Simulation summary

compound	symmetry	case	theory	remark	result
Sr3GeSe4	Pmn21	neutral Sr vacancy (site 2 of 2), 32-atom cell	HSE06	-	calculated largest gap near E_F 1.372 eV; calculated gap between the highest occupied and lowest unoccupied levels 1.372 eV
K5H3F2	C2/m	-	PBEsol	-	mean atomic volume 20.1 Å³ per atom
Nb2CSSe	-	neutral V(Se) in a sheet, calculated in a cell of 35 atoms	PBEsol	-	average DOS within approximately ±0.4 eV of the Fermi level 0.302 states/eV per atom
Co2AlSi2	P-3m1	Na(Si), 8.33% Na doping	r2SCAN	-	average DOS within approximately ±0.4 eV of the Fermi level 0.460 states/eV per atom
ScZr2Al	P4/mmm	-	r2SCAN	-	average DOS within approximately ±0.4 eV of the Fermi level 0.957 states/eV per atom
W3Mo	C2/m	neutral V(Mo), calculated in a cell of 32 atoms	HSE06	-	average DOS within approximately ±0.4 eV of the Fermi level 0.383 states/eV per atom
SbSeCl	P3m1	-	GW (G₀W₀@PBE)	-	calculated band gap E_g 1.50 eV
RhPd4Zn5	P4/mmm	Cd(Zn) (site 1 of 3), 1 out of 20	HSE12s	-	average DOS within approximately ±0.4 eV of the Fermi level 0.206 states/eV per atom
La2Rh2Pd	P4/mbm	-	SevenNet-l3i5 (machine-learned potential)	-	lowest zone-centre optic mode frequency (negative when imaginary) 23.78 cm-1
Al5InP2As3Sb	Pmm2	-	PET-OMAD-S (machine-learned potential)	-	VRH shear modulus G 33.31 GPa; Hill Young's modulus E_H 85.52 GPa; maximum phonon frequency at Γ (simulation cell) 421.3 cm-1; excess enthalpy over a mechanical mixture of Pmm2 In6P2As3Sb and Pmm2 Al6P2As3Sb 9.736 meV per atom; Hill-averaged Poisson ratio 0.284; empirical-model Hv 5.030 GPa
Pt3Cu2Al10	C2/m	-	SOGGA	doubtful	average DOS within approximately ±0.4 eV of the Fermi level 0.359 states/eV per atom
CoNiCu6	P3m1	-	SevenNet-l3i5 (machine-learned potential)	-	lowest zone-centre optic mode frequency (negative when imaginary) 41.00 cm-1
Y2GeSb	Cmcm	(001) surface, 4.1 Å film	PBEsol	-	electron affinity 3.27 eV
Na4CoO4	P-1	Cl(O) (site 4 of 4), 1 out of 16	HSE06	not the ground state	calculated largest gap near E_F 2.933 eV; calculated gap between the highest occupied and lowest unoccupied levels 2.933 eV; net spin magnetisation per cell 19 Bohr magnetons; maximum local spin moment 3.188 Bohr magnetons
ScGa2AlN4	Cmmm	Ge(Ga), 1 out of 8	AM05	doubtful: it includes the strain energy of another functional's geometry	ΔE_sub 1.17 eV
Hf2TiSnS8	P2/m	-	rev-vdW-DF2	-	mean atomic volume 21.6 Å³ per atom